DFT results

With HSE06@PBE, we obtain for tetragonal ordered Mg0.5Zn0.5Se (No. 115) (+1% biaxial strain in the (100) plane) a calculated energy gap of 2.54 eV. Calculations on tetragonal NbZrCN (No. 123) with r²SCAN yield a near-Fermi-level density of states (DOS, window half-width ≈ 0.2 eV) of 0.363 states/eV per atom, a mean Fermi velocity ⟨v_F⟩ of 7.836 10⁵ m/s, a Voigt–Reuss–Hill shear modulus of 182.1 GPa, a Young's modulus (Voigt–Reuss–Hill average) of 449.7 GPa, an elastic modulus C11 of 539.1 GPa and an elastic modulus C12 of 208.0 GPa. Calculations on rhombohedral Hf3Nb2N5 (No. 166) (+1% uniaxial strain along [1-100]) with r²SCAN yield a near-Fermi-level density of states (DOS, window half-width ≈ 0.2 eV) of 0.344 states/eV per atom, a total energy per atom referenced to zero strain of 1.285 meV/atom and a stress along the uniaxial loading direction (positive for tension) of 3.544 GPa. With PBE+D4, we obtain for CaCuOSe (Pmmm) an average volume per atom of 18.4 A^3/atom.